DFT results

RuSi4P4 (space group P1) | DFT (r2SCAN) (remark: signs depend on the cell's orientation) | piezoelectric stress coefficient e<sub>21</sub>: 0.03 C/m² | piezoelectric stress coefficient e<sub>22</sub>: 0.15 C/m² | piezoelectric stress coefficient e<sub>23</sub>: 0.14 C/m² | piezoelectric stress coefficient e<sub>24</sub>: 0.02 C/m² | piezoelectric stress coefficient e<sub>25</sub>: 0.00 C/m² | piezoelectric stress coefficient e<sub>26</sub>: 0.04 C/m²
tetragonal ZnGaAlS<sub>4</sub> (space group I-4, tetragonal) | DFT (r2SCAN) (remark: signs depend on the cell's orientation) | piezoelectric stress coefficient e<sub>14</sub>: 0.13 C/m² | piezoelectric stress coefficient e<sub>15</sub>: 0.00 C/m² | piezoelectric stress coefficient e<sub>31</sub>: 0.00 C/m² | piezoelectric stress coefficient e<sub>36</sub>: 0.17 C/m²
rhombohedral GaTe (space group R3m, rhombohedral) | r2SCAN+rVV10 and r2SCAN (remark: signs depend on the cell's orientation) | piezoelectric stress coefficient e<sub>15</sub>: 0.04 C/m² | piezoelectric stress coefficient e<sub>22</sub>: -0.12 C/m² | piezoelectric stress coefficient e<sub>31</sub>: 0.01 C/m² | piezoelectric stress coefficient e<sub>33</sub>: 0.06 C/m²
tetragonal Li<sub>2</sub>SrGeS<sub>4</sub> (space group I-42m, tetragonal) | DFT (r2SCAN) (remark: signs depend on the cell's orientation) | piezoelectric stress coefficient e<sub>14</sub>: -0.05 C/m² | piezoelectric stress coefficient e<sub>36</sub>: -0.46 C/m²
triclinic Li<sub>3</sub>Nb<sub>4</sub>O<sub>12</sub> (space group P1, triclinic) | r2SCAN and HSE06 (remark: signs depend on the cell's orientation) | piezoelectric stress coefficient e<sub>11</sub>: -1.10 C/m² | piezoelectric stress coefficient e<sub>12</sub>: 0.50 C/m² | piezoelectric stress coefficient e<sub>13</sub>: -0.28 C/m² | piezoelectric stress coefficient e<sub>14</sub>: -0.86 C/m² | piezoelectric stress coefficient e<sub>15</sub>: -2.57 C/m² | piezoelectric stress coefficient e<sub>16</sub>: -2.20 C/m²
triclinic Sr<sub>2</sub>As<sub>6</sub>O<sub>11</sub> (space group P1, triclinic) | DFT (r2SCAN) (remark: signs depend on the cell's orientation) | piezoelectric stress coefficient e<sub>21</sub>: 0.03 C/m² | piezoelectric stress coefficient e<sub>22</sub>: -0.22 C/m² | piezoelectric stress coefficient e<sub>23</sub>: -0.01 C/m² | piezoelectric stress coefficient e<sub>24</sub>: -0.09 C/m² | piezoelectric stress coefficient e<sub>25</sub>: -0.10 C/m² | piezoelectric stress coefficient e<sub>26</sub>: 0.37 C/m²
monoclinic CdZnTe<sub>2</sub> (space group Cm, monoclinic) | r2SCAN+rVV10 and r2SCAN (remark: signs depend on the cell's orientation) | piezoelectric stress coefficient e<sub>31</sub>: -0.03 C/m² | piezoelectric stress coefficient e<sub>32</sub>: 0.02 C/m² | piezoelectric stress coefficient e<sub>33</sub>: 0.06 C/m² | piezoelectric stress coefficient e<sub>35</sub>: 0.00 C/m²
tetragonal Li<sub>2</sub>CaGeO<sub>4</sub> (space group I-42m, tetragonal) | DFT (r2SCAN) (remark: signs depend on the cell's orientation) | piezoelectric stress coefficient e<sub>14</sub>: -0.57 C/m² | piezoelectric stress coefficient e<sub>36</sub>: -1.67 C/m²